DFT results

Compound & Symmetry & Functional & Result & measured \\
\hline
V2MnO5 & C2/c & r2SCAN+U & density ρ 4.64 g cm⁻³; decomposition energy ΔEd (compound minus competing phases) 17 meV atom⁻¹ & - \\
InBaLiAs2 & I-4m2 & r²SCAN & density ρ 5.38 g cm⁻³; cohesive energy Ec 3.32 eV atom⁻¹ & - \\
IrEuSb & Pnma & r²SCAN & density ρ 11.50 g cm⁻³; decomposition energy ΔEd (compound minus competing phases) 3 meV atom⁻¹; cohesive energy Ec 4.76 eV atom⁻¹; density of states at the Fermi level 0.84 per eV per atom & - \\
RuMg7Tb2 & P4/mmm & PBEsol & density ρ 4.26 g cm⁻³; density of states at the Fermi level 0.43 per eV per atom & - \\
vanadia (V2O5) & I2_13 & r²SCAN & density ρ 1.48 g cm⁻³; decomposition energy ΔEd (compound minus competing phases) 63 meV atom⁻¹; cohesive energy Ec 5.77 eV atom⁻¹ & V2O5 (Pmmn): density 3.36 g/cm³ (293 K), cohesive energy 5.56 eV per atom \\
sodium hexafluoroniobate(V) (NaNbF6) & Fm-3m & r2SCAN+U & density ρ 2.62 g cm⁻³; decomposition energy ΔEd (compound minus competing phases) -60 meV atom⁻¹ & - \\
YMn2As2 & P-3m1 & r²SCAN & density ρ 5.73 g cm⁻³; decomposition energy ΔEd (compound minus competing phases) 2 meV atom⁻¹; cohesive energy Ec 4.21 eV atom⁻¹; density of states at the Fermi level 0.42 per eV per atom & - \\
VTeI & F-43m & r²SCAN & density ρ 5.69 g cm⁻³; decomposition energy ΔEd (compound minus competing phases) 91 meV atom⁻¹; cohesive energy Ec 3.35 eV atom⁻¹ & - \\
Cu2BiLaS4 & P2_1 & r²SCAN & density ρ 6.01 g cm⁻³; cohesive energy Ec 4.23 eV atom⁻¹ & - \\
AuCuI4 & C2/c & r2SCAN+rVV10 & density ρ 6.36 g cm⁻³; cohesive energy Ec 2.39 eV atom⁻¹ & - \\
double perovskite IrLuBa2O6 & - & r²SCAN & density ρ 8.62 g cm⁻³; cohesive energy Ec 5.89 eV atom⁻¹; density of states at the Fermi level 0.30 per eV per atom & - \\
PdYBr6 & P-1 & r2SCAN+rVV10 & density ρ 4.94 g cm⁻³; decomposition energy ΔEd (compound minus competing phases) 110 meV atom⁻¹; cohesive energy Ec 3.34 eV atom⁻¹ & - \\